Simulation summary

Tb2Mg3Ni2 [Cmmm] / r²SCAN / ρ_calc: 5.63 g/cm3 / decomposition energy (negative if stable): -1 meV atom⁻¹ / density of states at the Fermi energy: 0.61 per eV per atom
alpha-AlF3 [R-3c] / r2SCAN+rVV10 / ρ_calc: 3.35 g/cm3 / decomposition energy (negative if stable): -3839 meV atom⁻¹ / E_coh: 5.51 eV/atom [expt.: density 3.1 g/cm³ (trigonal), cohesive energy 2067.5 kJ/mol (298 K, standard enthalpy of atomisation)]